Simulation summary

When NiTi5Nb18O36 (space group P3) is calculated with r2SCAN+U, the D_calc is 5.38 g/cm3 and the signed distance to the hull of all other phases (positive above) is 48 meV per atom. When CdSiP2 (space group I-42d) is calculated with HSE06, the cell volume per atom is 21.2 Å³/atom. We ran r2SCAN on Hf₂₃GaN₁₂ (space group Pmm2) and found that its heat of formation is -1.26 eV atom⁻¹. When Pd₅TcSc₆ (space group Cmmm) is calculated with PBEsol, the calculated band-gap energy is 0.00 eV. We ran r2SCAN on IrThSi₃ (space group I4mm) and found that its net magnetic moment μ is 0.00 μ_B/atom. We ran G0W0 from r2SCAN on tetragonal strontium molybdate (gap: G0W0) and found that its calculated Eg^dir (G0W0, no excitonic effects) is 6.23 eV. We ran r2SCAN with spin-orbit coupling, by independent particles and with the shift to HSE06's gap, where absorption reaches 1 per μm on Pb₄(CO₃)Br₆·H₂O (space group P2₁/m) (gap: HSE06, wavelength: 589, thickness: 500) and found that its optical absorption edge (taken at α = 1 μm⁻¹, SOC included) is 3.33 eV. When triclinic tungsten(VI) oxide(010) (space group P-1) is calculated with r2SCAN, the surface energy σ is 0.65 J/m². When Os₇Co (space group P-6m2) is calculated with r2SCAN, the modulus of elasticity in shear is 233 GPa and the modulus of elasticity in tension is 584 GPa. When SnPb₃Te₄(100) (space group Pm-3m) is calculated with r2SCAN+rVV10, the semi-local DFT electron affinity (EA) is 3.69 eV and the IE (semilocal DFT) is 3.90 eV. When Ba₅Zn₂B₄O₁₂F₂ (space group C2/c) is calculated with HSE06, the calculated band-gap energy is 5.40 eV. When Os₃Ge₇ (space group Im-3m) is calculated with r2SCAN, the K0 is 162 GPa.